rhombohedral AgIn4LaS8 (space group R3m) by LAK -> calculated band gap 0.72 eV
tetragonal Al2RhTi (space group P4mm) by OFR2 -> volume 14.6 Å³/atom
orthorhombic SnHfS2Se2 (space group Imm2) by r²SCAN -> conduction-band effective mass 0.24 m_e
cubic antiperovskite Sr3GeO (space group Pm-3m) by GGA-PBEsol (remark: without LO-TO splitting) -> top zone-centre optical mode 277 cm-1
tetragonal MgS (space group P42/mnm) by HSE -> calculated band gap 4.48 eV
trigonal Al3GaAs3Sb (space group P3m1), +1.2% (0001) biaxial strain by GFN1-xTB (tight binding) -> volume 23.6 Å³/atom
CrRu2Si (space group R-3m) by optB86b-vdW -> largest local spin magnetic moment μ_spin 2.106 Bohr magnetons
tetragonal Zn3Pd2Sc (space group P4mm) by GGA-PBEsol -> enthalpy of formation -0.51 eV atom⁻¹
tetragonal IrYP2 (space group I-4m2), in the YNiP2 lattice by HSE -> lowest zone-center optical phonon frequency (negative if imaginary) 137.7 cm-1
Al3GaS4Te2 (space group Cm) by SevenNet-0 (machine-learned potential) -> enthalpy of formation -0.76 eV atom⁻¹
Mo4W3Al (space group Pmmm) by EAM (force field) (remark: without LO-TO splitting) -> top zone-centre optical mode 301 cm-1
orthorhombic SnSSe (space group I212121) by TASK -> calculated minimum vertical band gap 2.724 eV